Computed values

Compound & Space group & Method & Remark & Formation energy per atom [eV per atom] \\
\hline
Ga$_2$AlLa & No. 164 & PET-MAD-S 1.6 (machine-learned potential) & - & -0.6 \\
HgPb$_4$S$_3$Se$_2$ & No. 107 & PET-OMat-S (machine-learned potential) & - & -0.4 \\
ScLa$_2$Cs$_3$S$_6$ & No. 8 & HSE06 & - & -2.0 \\
Au$_2$ZnCaBa & No. 119 & PET-OMAD-S (machine-learned potential) & - & -0.5 \\
SnSr$_6$SiO$_2$ & No. 225 & LDA & doubtful: it includes the strain energy of another functional's geometry & -1.6 \\
Zn4HgS5 & R3m & PBEsol & - & -0.7 \\
VPtGe & P21/m & PET-OMat-S (machine-learned potential) & - & -0.4 \\
Bi$_4$SnAl$_2$Zn & No. 121 & LDA & doubtful: it includes the strain energy of another functional's geometry & 0.1 \\
WScO$_4$ & No. 65 & LDA & doubtful: it includes the strain energy of another functional's geometry & -3.1 \\
beta-ZrBaP$_2$O$_8$ & - & r2SCAN+D3(BJ) & - & -3.1 \\
AlAgSiSe$_4$ & No. 82 & PET-OMAD-S (machine-learned potential) & - & -0.5 \\
Zn$_5$MgS$_4$Te$_2$ & No. 156 & PET-MAD-S 1.6 (machine-learned potential) & - & -0.9 \\
AlNiNb & No. 216 & TM & - & -0.3 \\
In$_2$Ga$_3$P$_4$Sb & No. 8 & SevenNet-0 (machine-learned potential) & - & -0.3 \\
Cu$_2$AgNi$_2$Pd & No. 65 & rMS-RPBEl & - & 0.4 \\
Mg$_4$P$_2$O & No. 139 & HSE06 & - & -1.3 \\